Task: estimate the DFT-PBE result for Rb4HfPtBr12 (space group P-3m1) (remark: doubtful).
Answer: directional harmonic mean hole mass ⟨1/m$_{h}$*⟩⁻¹ 2.826 m_0

Task: estimate the DFT (r2SCAN) result for BiCd$_{4}$YO$_{4}$ (space group No. 123).
Answer: theoretical energy gap 0.00 eV